{"formula": "MoV₂O₆ (001)", "sg": "P4₂/mnm, no. 136", "case": "12.3 Å thin film", "xc": "HSEsol", "remark": "doubtful: it includes the strain energy of another functional's geometry", "surface formation energy [J m⁻²]": -0.03}
{"formula": "dinickel orthosilicate spinel", "case": "gold substituting for nickel, 1 of 16 replaced", "xc": "HSE", "remark": "doubtful", "computed largest Eg near the Fermi energy [eV]": 2.159, "computed electronic gap between occupied and empty levels [eV]": 1.074, "total magnetic moment per cell [μ_B]": 29, "maximum local spin moment [μ_B]": 1.720}
{"formula": "CdFe₄Ta", "sg": "F-43m, no. 216", "xc": "HSE", "computed band-gap energy [eV]": 0.00}
{"formula": "K3TaNb2O9", "sg": "Pm", "case": "neutral O vacancy (site 7 of 9), 30-atom cell", "xc": "GGA-PBEsol", "remark": "doubtful: the moment doesn't fit the electron count, so bands are partly filled on this k-mesh", "total magnetic moment per cell [μ_B]": 0.511, "maximum local spin moment [μ_B]": 0.070}
{"formula": "rocksalt neptunium mononitride (001)", "case": "14.4 Å thin film", "xc": "GGA-PBEsol", "vacuum work function [eV]": 2.53}
{"formula": "RbPbTlBr6", "sg": "P312", "case": "(11-20) surface, 11.3 Å film", "xc": "PBEsol+D3(BJ)", "remark": "doubtful: it includes the strain energy of another functional's geometry", "surface formation energy [J m⁻²]": 0.22}
{"formula": "Al₂CO (aluminium monoxycarbide)", "sg": "I-42d, no. 122", "case": "(110) facet, 4.7 Å thin film", "xc": "LDA", "E_vac − E_VBM [eV]": 5.00}
{"formula": "chalcopyrite cadmium germanium diphosphide", "case": "iron substituting for germanium, 1 of 8 replaced", "xc": "GGA-PBEsol", "ΔE_sub [eV]": 0.84}
{"formula": "Sn₃Ga₃Nb₁₀", "sg": "P1, no. 1", "case": "neutral gallium vacancy (next to 2 Ga and 8 Nb), 32-atom supercell, referenced to the pure elements", "xc": "r²SCAN", "defect formation energy [eV]": 3.30}
{"formula": "Al₄GaCo₅ (110)", "sg": "P4/mmm, no. 123", "case": "8.0 Å thin film", "xc": "vdW-DF3-opt2", "vacuum work function [eV]": 5.10}
{"formula": "Cd4S3Se", "sg": "P-4m2", "case": "neutral Cd vacancy (next to 2 S and 2 Se), 32-atom cell, from the pure elements", "xc": "PET-OMat-S (machine-learned potential)", "defect formation energy [eV]": 3.45}
{"formula": "Zr₆GeBi₂ (10-10)", "sg": "P-62m, no. 189", "case": "19.8 Å thin film", "xc": "HSE", "density of states within about 0.2 eV of the Fermi energy [states/eV per atom]": 0.459}